Calculated properties

r2SCAN meta-GGA run on AlClO, V_O[0] in a sheet, 24-atom cell finished: vertical height h between the lowest and highest atoms = 5.605 Å, mean outward displacement of first-shell atoms from the defect site = -0.138 Å, maximum host-atom displacement = 0.300 Å
r²SCAN+D3(BJ) run on ClHSc (R-3m, No. 166), sheet, 2 layers finished: vertical height h between the lowest and highest atoms = 14.51 Å, mean spacing of neighbouring layers = 8.780 Å
HSE06 hybrid DFT run on FGaS, V_Ga[0] in a sheet, 48-atom cell finished: vertical height h between the lowest and highest atoms = 2.963 Å, mean outward displacement of first-shell atoms from the defect site = -1.960 Å, maximum host-atom displacement = 1.960 Å
r2SCAN meta-GGA run on ordered Hf0.75Zr0.25S0.5Se1.5, V_Hf[0] (site 1 of 3) in a sheet, 36-atom cell finished: vertical height h between the lowest and highest atoms = 3.606 Å
r2SCAN meta-GGA run on ordered Hf0.5Zr0.5STe, V_Hf[0] in a sheet, 36-atom cell finished: vertical height h between the lowest and highest atoms = 3.916 Å, mean outward displacement of first-shell atoms from the defect site = 0.178 Å, maximum host-atom displacement = 0.483 Å
GGA-PBEsol run on NbS6Sn2, V_S[0] (next to 1 Nb and 2 Sn) in a sheet, 27-atom cell finished: vertical height h between the lowest and highest atoms = 3.201 Å, mean outward displacement of first-shell atoms from the defect site = 0.057 Å, maximum host-atom displacement = 0.436 Å
GGA-PBEsol run on Sb2S3, neutral Sb-on-S antisite (3-fold site) in a sheet, 30-atom cell finished: vertical height h between the lowest and highest atoms = 5.496 Å, mean outward displacement of first-shell atoms from the defect site = -0.026 Å, maximum host-atom displacement = 0.142 Å
r2SCAN meta-GGA run on Ac2Br2Si, Si_Br[0] in a sheet, 35-atom cell finished: vertical height h between the lowest and highest atoms = 7.346 Å, mean outward displacement of first-shell atoms from the defect site = 0.172 Å, maximum host-atom displacement = 0.479 Å
r2SCAN meta-GGA run on BiSbSeTe2, Br_Te (next to 3 Bi) in a sheet, 25% Br finished: vertical height h between the lowest and highest atoms = 6.928 Å, average of the 3 shortest interatomic distances from the doping site = 3.066 Å, change in the in-plane area per atom = 4.432 %
r2SCAN meta-GGA run on ordered NiTe0.5Se1.5, V_Ni[0] (next to 4 Se and 2 Te) in a sheet, 36-atom cell finished: vertical height h between the lowest and highest atoms = 3.140 Å, mean outward displacement of first-shell atoms from the defect site = -0.138 Å, maximum host-atom displacement = 2.049 Å